CoAl$_{4}$ in I4/m by PBEsol -> volume 13.9 Å³ per atom
AuGa$_{3}$ in Amm2, sheared by +1.5% between the [010] and [100] axes by r²SCAN -> density of states within about 0.2 eV of the Fermi level 0.330 states/eV per atom, mean Fermi velocity 11.01 10⁵ m/s
strontium hafnate (SrHfO$_{3}$) in P4/mbm, -0.75% axial strain in the [110] direction by r²SCAN -> lattice constant a 5.720 Å, lattice constant c 4.144 Å, density 7.695 g/cm³, mean distance to the nearest neighbour 2.176 Å, shortest distance from Sr to its first shell of neighbours 2.627 Å, longest distance from Sr to its first shell of neighbours 2.860 Å; vs experiment: unstrained SrHfO3 (orthorhombic perovskite, Pnma): density 7.6 g/cm³
Co3Ge2 in P-6m2, +1.5% uniaxial strain along [0001] by CHGNet 0.3.0 (machine-learned potential) -> volume 13.0 Å³ per atom
LuRuB in P$\bar{6}$2m, biaxially strained by +1% in the (0001) plane by PBEsol -> calculated band gap 0.00 eV
WGeSi in I4mm, biaxially strained by +1.5% in the (001) plane, cell otherwise fixed by r²SCAN -> density of states within about 0.2 eV of the Fermi level 0.120 states/eV per atom
Pb$_{2}$TiSnO$_{6}$ in P4/mmm by HSE06 -> calculated band gap 3.06 eV
Si$_{2}$GeSn in P3m1 by GFN1-xTB (tight binding) -> lowest optical phonon at the zone centre (negative if imaginary) 42.11 cm⁻¹
ζ-FeZn$_{13}$, sheared by +1.5% between the [100] and [010] axes by PBEsol -> mean distance to the nearest neighbour 2.526 Å, shortest distance from Fe to its first shell of neighbours 2.506 Å, longest distance from Fe to its first shell of neighbours 2.564 Å
Ni4Al2BiSb in Pm, -1% uniaxial strain along [001] by LDA -> longest distance from Ni to its first shell of neighbours 3.083 Å, mean transverse strain 0.383 %
InGa$_{5}$P$_{6}$ in P3m1, sheared by +1.8% between the [1$\bar{1}$00] and [11$\bar{2}$0] axes by r²SCAN -> mean distance to the nearest neighbour 2.378 Å, shortest distance from In to its first shell of neighbours 2.471 Å, longest distance from In to its first shell of neighbours 2.552 Å
MgCdSiGeO$_{6}$ in R3, biaxially strained by +2.25% in the (0001) plane by GLLB-SC -> calculated band gap 4.63 eV